DFT results

Calculations on Hf2ZrTaN4 (space group Pmm2, #25) with DFT-r2SCAN yield a mean atomic volume of 11.4 Å³/atom.
With DFT-PBEsol, we obtain for HfZrCS (space group P63mc, #186) a mean atomic volume of 14.8 Å³/atom.
Calculations on YTaN2 (space group R-3m) with SG4 yield a mean atomic volume of 11.9 Å³/atom.
Calculations on Ni4AuGa3 (space group P4/mmm, #123) with DFT-r2SCAN yield a mean atomic volume of 12.4 Å³/atom.
Calculations on SrCa3Hg2Ge2 (space group P-4m2) with DFT-PBEsol yield a mean atomic volume of 25.5 Å³/atom.
Calculations on Cd2STe (space group P3m1) with DFT-PBEsol yield a mean atomic volume of 29.2 Å³/atom.
With PET-OMAD-S (machine-learned potential), we obtain for HfZr3C2N2 (space group Cmmm) a mean atomic volume of 12.1 Å³/atom.
With DFT-r2SCAN, we obtain for NbSiP (space group P4/nmm, #129) a mean atomic volume of 15.2 Å³/atom.
Calculations on AgSn5 (space group Cmmm) with PET-OMat-S (machine-learned potential) yield a mean atomic volume of 26.1 Å³/atom.
Calculations on Ba2SnPbO6 (space group C2/m) (+1% uniaxial strain along [100]) with DFT-HSE06 yield a mean atomic volume of 14.8 Å³/atom.
With PET-OMAD-S+D3(BJ) (machine-learned potential), we obtain for InSbS3 (space group C2/m, #12) a mean atomic volume of 22.4 Å³/atom.
With DFT-r2SCAN, we obtain for GaPbIO6 (space group P312, #149) (+0.5% biaxial strain in the (0001) plane) a mean atomic volume of 14.0 Å³/atom.
Calculations on Ni6In5Sn (space group R32, #155) with DFT-r2SCAN yield a mean atomic volume of 17.3 Å³/atom.
With MACE-MPA-0 (machine-learned potential), we obtain for TaMo2N (space group C2/m, #12) a mean atomic volume of 13.6 Å³/atom.
With BLYP, we obtain for Mg6LaSc (space group P4/mmm) a mean atomic volume of 25.1 Å³/atom.
With MACE-MPA-0 (machine-learned potential), we obtain for Pd7Sb (space group Fm-3m, #225) a mean atomic volume of 16.0 Å³/atom.